When P on C's site next to Ti on Si's site in 4H-SiC (space group P63mc) (4H polytype, charge 0, spin 1/2, on the quasi-cubic site of C and the quasi-cubic site of Si, about Cs symmetry, nucleus: Si with 3 C at 1.86 to 1.87 Å and 1 P at 2.15 Å, 3.76 Å from the atom with the most spin, mean of 2 alike) is calculated with r2SCAN on HSE06 geometries (remark: not fully relaxed), the local spin population from Voronoi analysis is 0.015 electrons.
We ran PBEsol on HSE06 geometries on the scandium–carbon complex (Sc_Hf–C_O) in HZO (HfZrO4) (space group Pc) (polar orthorhombic phase, Hf and Zr in alternate (001) planes, charge +2, spin 1/2, on the O site with 1 Hf and 2 Zr at a mean 2.11 Å, about C1 symmetry, nucleus: Hf with 7 O at 2.02 to 2.30 Å and 1 C at 2.66 Å, 2.66 Å from the atom with the most spin) and found that its local spin population from Voronoi analysis is 0.001 electrons.